First-principles data

crystal & space group & case & theory & remark & formation energy E_f [eV] \\
\hline
CdPb₃Se₃Te & #160 & neutral antisite Te on the Se sublattice (site 1 of 3), 32-atom simulation cell, with respect to the elemental phases & r2SCAN & - & 0.45 \\
SrHfIr2Al & I-4m2 & neutral Sr vacancy, 25-atom cell, from the pure elements & r2SCAN+SOC & doubtful: it includes the strain energy of another functional's geometry & 3.43 \\
AgAuBaS₂ & #12 & neutral Au vacancy, 30-atom simulation cell, with respect to the elemental phases & r2SCAN & - & 1.05 \\
Al₂Bi₂O₇Sr & #155 & neutral Bi vacancy, 48-atom simulation cell, with respect to the elemental phases & LDA & doubtful: it includes the strain energy of another functional's geometry & 8.59 \\
B₄FeTa & #191 & neutral B vacancy, 24-atom simulation cell, with respect to the elemental phases & PET-OMat-S (machine-learned potential) & - & 0.13 \\
CrIr₃ & #194 & neutral Ir vacancy, 24-atom simulation cell, Ir-rich chemical potentials & r2SCAN & - & 2.22 \\
As₂HgSn & #122 & neutral antisite Hg on the As sublattice, 32-atom simulation cell, with respect to the elemental phases & HSE06 & doubtful: it includes the strain energy of another functional's geometry & 1.19 \\
Al₄La₃Si₆ & #164 & neutral Al vacancy (site 1 of 2), 52-atom simulation cell, with respect to the elemental phases & PBEsol & doubtful & 1.42 \\
PSi₃Te₄Y₈ & #166 & neutral antisite Te on the Si sublattice, 32-atom simulation cell, with respect to the elemental phases & PET-OMat-S (machine-learned potential) & - & -1.25 \\
Ba3ScPb2O9 & P-3m1 & neutral Pb vacancy, 30-atom cell, from the pure elements & AM05 & doubtful: it includes the strain energy of another functional's geometry & 8.66 \\
GaPd₃Pt₁₂ & #123 & neutral Pt vacancy (site 4 of 5), 32-atom simulation cell, with respect to the elemental phases & PBEsol & - & 1.07 \\
Al₃B₂In₃N₈ & #35 & neutral N vacancy (site 4 of 4), 32-atom simulation cell, with respect to the elemental phases & SevenNet-0 (machine-learned potential) & - & 1.63 \\
C₆Nb₃Si₂W & #156 & neutral C vacancy (site 1 of 6), 36-atom simulation cell, with respect to the elemental phases & HSE06 & doubtful: it includes the strain energy of another functional's geometry & 1.92 \\
Ta2PdC & R-3m & neutral Ta vacancy, 28-atom cell, from the pure elements & GAM & doubtful: it includes the strain energy of another functional's geometry & 3.73 \\
AsSb₃Sc₆Se₂ & #12 & neutral Sc vacancy (site 2 of 2), 36-atom simulation cell, with respect to the elemental phases & LDA & doubtful: it includes the strain energy of another functional's geometry & 2.78 \\
Mo₄SSe₂Te₅ & #156 & neutral Mo vacancy (site 1 of 4), 36-atom simulation cell, with respect to the elemental phases & rVV10 & - & 2.99 \\
C₃Cr₂Ta₄ & #156 & neutral interstitial Cr, 36-atom simulation cell, with respect to the elemental phases & GAM & doubtful: it includes the strain energy of another functional's geometry & 4.73 \\
Sc2InS4 & I41/amd & neutral In vacancy, 28-atom cell, from the pure elements & HSE06 & doubtful: it includes the strain energy of another functional's geometry & -1.18 \\
Ag₃AlCa₂Ga₄ & #115 & neutral Ca vacancy, 30-atom simulation cell, with respect to the elemental phases & r2SCAN+rVV10 & - & 3.40 \\
Mg4La2IrCu & Amm2 & neutral O interstitial, 24-atom cell, from the pure elements & N12 & doubtful: it includes the strain energy of another functional's geometry & -4.59 \\
CdPbSe₈Zn₆ & #111 & neutral Li interstitial defect, 32-atom simulation cell, with respect to the elemental phases & rev-vdW-DF2 & doubtful: it includes the strain energy of another functional's geometry & -0.03 \\
Ir₃Sc₅ & #193 & neutral Sc vacancy (8-fold site), 32-atom simulation cell, Ir-rich chemical potentials & SevenNet-l3i5 (machine-learned potential) & - & 0.68 \\
CoGe₂O₇Sr₂ & #113 & neutral antisite Co on the Sr sublattice, 48-atom simulation cell, with respect to the elemental phases & r2SCAN+rVV10 & doubtful: it includes the strain energy of another functional's geometry & 6.88 \\
LuO₆Sc₂Y & #146 & neutral Sc vacancy (site 2 of 2), 40-atom simulation cell, with respect to the elemental phases & r2SCAN & - & 14.17 \\